First-principles data

crystal	space group	case	functional	remark	result
manganese gallate (MnGa2O4)	No. 227	-	PET-OMat-S (machine-learned potential)	-	lowest optical phonon at the zone centre (negative if imaginary) 126.8 cm⁻¹
ZrTi2NbO8	P-1	-	SevenNet-0 (machine-learned potential)	without LO-TO splitting	top optical phonon 640 cm⁻¹
ZnBi2TiO6	No. 146	-	GGA-PBE	-	energy of formation -1.76 eV per atom
Ag3Cu3Sn2	No. 38	+2% biaxial strain in the (010) plane	PET-OMat-S (machine-learned potential)	-	volume 17.5 Å³ per atom